Calculated properties

K5TcO4F2 (Amm2) by r2SCAN -> electron effective mass along the b axis 1.0 mₑ, electron m* (∥ a) 1.1 mₑ, electron m* (∥ c) 1.6 mₑ
C1 Co2 Sc2 Si2 (C2/m, No. 12) by r2SCAN -> elastic constant C11 287 GPa, elastic constant C12 94.1 GPa, elastic constant C13 77.7 GPa, elastic constant C22 266 GPa, elastic constant C23 126 GPa, elastic constant C33 263 GPa
CsPtUSe3 (Cmcm) by r2SCAN+rVV10 -> Pt 5d PDOS at E_F (states/eV/Pt atom) 0.52, U 6d PDOS at E_F (states/eV/U atom) 0.13, U 5f PDOS at E_F (states/eV/U atom) 1.22, Se 4p PDOS at E_F (states/eV/Se atom) 0.18
Mg2NiIn2 (I41/amd) by r2SCAN -> calculated band gap E_g 0.00 eV
CsRbMgPb intermetallic (Ama2, No. 40) by r2SCAN -> energy separation ΔE to the next valence band 0.08 eV
YFeRuGe2 (I-4m2), 99Ru Mössbauer spectrum by r2SCAN -> δ(Ru) relative to metallic Ru -0.43 mm/s, Mössbauer quadrupole coupling of ruthenium 0.03 mm/s, Ru-site V_zz 0.38 ×10²¹ V/m², EFG asymmetry parameter η at the Ru site 0.43
Nb4Mo3Rh (Pmmm) by r2SCAN -> Rh-site V_zz 7.55 ×10²¹ V/m², EFG asymmetry parameter η at the Rh site 0.42
C12H12CoN10O10S2 (P-1, No. 2) by r2SCAN+rVV10 -> occupation n_3d per Co atom 7.2, occupied Co 3d band center relative to the valence band maximum -1.80 eV, occupation n_2p per C atom 2.6, occupied C 2p band center relative to the valence band maximum -6.04 eV, occupation n_2p per O atom 4.6, occupied O 2p band center relative to the valence band maximum -4.78 eV
Sc5Co4Zn (P4/mmm) by r2SCAN -> largest sphere-integrated spin magnetic moment 1.26 μB
Y2FeIr4P3 (P-4m2) by r2SCAN -> ΔH_f -1.02 eV atom⁻¹
RbKZnSn (P21/m) by r2SCAN -> Sn-site V_zz -1.98 ×10²¹ V/m², EFG asymmetry parameter η at the Sn site 0.95
austenite (iron) by r2SCAN with spin–orbit coupling -> spin part of the magnetisation 2.67 T [expt.: Fe (fcc, Fm-3m): saturation moment per atom = 2.5 μB (film, metastable fcc, epitaxial, high-spin, lattice constant 3.65 A)]
yttrium scandium sulfide (YSc4S5) (Immm, No. 71) by r2SCAN -> Y-site V_zz -3.16 ×10²¹ V/m², EFG asymmetry parameter η at the Y site 0.28
cesium gold oxide (CsAuO) (I4/mmm, No. 139) by r2SCAN+rVV10 -> CBM effective mass 0.32 mₑ
VPd2Pt4 (C2/m) by r2SCAN -> average net Bader charge per V atom 1.39 e, average net Bader charge per Pd atom -0.15 e, average net Bader charge per Pt atom -0.27 e
Sr3In2Sn2 (C2/m) by r2SCAN -> Re ε_r at 633 nm wavelength 7.6, imaginary part of the dielectric constant at a wavelength of 633 nm 15
Ce1 N2 Te1 Zr1 (P21/m, No. 11) by HSE06 -> calculated band gap E_g 1.13 eV
C3 Hf8 N3 P2 (P-3m1, No. 164) by r2SCAN -> occupation n_5d per Hf atom 2.7, band center ε_5d − E_F of occupied Hf states -3.94 eV, occupation n_2p per C atom 3.4, band center ε_2p − E_F of occupied C states -3.35 eV, occupation n_3p per P atom 3.8, band center ε_3p − E_F of occupied P states -3.65 eV
sodium thallium gallium chloride (NaTlGa2Cl8) (R-3, No. 148) by r2SCAN+rVV10 -> atomic volume 26.0 Å³ per atom
hafnium zirconium nitride (HfZr4N6) (Cmcm, No. 63) by r2SCAN -> bare Drude plasma energy 3.38 eV, minimum unscreened ħω_p over polarizations 2.02 eV, first (lowest) plasmon energy 14.93 eV, solar absorptance of an opaque sample 58 %, luminous transmittance T_lum for a 10 nm thin film 74 %, hyperbolic bandwidth 0.17 eV
C15H15AsMoO3Si (P-1, No. 2) by HSE06 -> calculated band gap E_g 2.74 eV
Rb3Hg2NiF9 (P-3m1) by r2SCAN+U -> E above hull 5 meV per atom, crystallographic density D_x 5.88 g/cm3, formation enthalpy with spin-orbit coupling -2.331 eV atom⁻¹
Cl1 O4 Pb1 Re1 (Pmn21, No. 31) by HSE06 -> calculated band gap E_g 4.55 eV
maghrebite (MgAl2(AsO4)2(OH)2·8H2O) by r2SCAN -> electron effective mass m_e* at 15° from a 0.47 mₑ, effective mass of electrons (20° from the normal to the a–c plane) 0.52 mₑ, electron effective mass perpendicular to the ab plane 0.58 mₑ
lithium scandium neptunium telluride (Li2ScNpTe4) (P2/m, No. 10) by r2SCAN+rVV10 shifted to the HSE06 gap -> index of refraction along b at a wavelength of 589 nm 2.51, index of refraction for 589 nm light polarized perpendicular to the bc-plane 2.86, refractive index along the c axis at 589 nm 3.00
manganese rhodium boride (Mn2Rh6B) (Fm-3m, No. 225) by r2SCAN -> plasma frequency 4.02 eV, root-mean-square Fermi velocity 3.38 ×10⁵ m/s, ρ·λ 11.1 ×10⁻¹⁶ Ω m²
VNi6Pt2 (C2/m) by r2SCAN -> volume scaling exponent of the magnetic moment 2.26, bulk modulus B 226 GPa
MgSc4Se5 (I4/m) by r2SCAN -> Mg-site V_zz 0.14 ×10²¹ V/m², EFG asymmetry parameter η at the Mg site 0.00, Mg quadrupolar coupling constant C_Q (absolute value) 0.671 MHz, maximum magnesium nuclear quadrupole resonance (NQR) frequency 0.201 MHz, Sc-site V_zz 0.12 ×10²¹ V/m², EFG asymmetry parameter η at the Sc site 0.94
gadolinium zinc oxide (Gd2ZnO4) (C2/m, No. 12), 155Gd nuclear gamma resonance (NGR) spectrum by r2SCAN -> average Mössbauer isomer shift (IS) referenced to a source in a matrix of SmPd3 0.51 mm/s
BaAg2SnF8 (P2/m) by r2SCAN shifted to the HSE06 gap -> n(589 nm) at 33° from c 1.57, index of refraction along b at a wavelength of 589 nm 1.58, refractive index at 589 nm in a direction 40° from the a axis 1.58
Rh4IrZn5 intermetallic (P4/mmm, No. 123) by r2SCAN -> Rh 4d PDOS at E_F (states/eV/Rh atom) 0.75, Ir 5d PDOS at E_F (states/eV/Ir atom) 1.15, Zn 3d PDOS at E_F (states/eV/Zn atom) 0.027
Au1 C2 Ge1 Zr4 (P-6m2, No. 187) by r2SCAN -> bulk modulus 153 GPa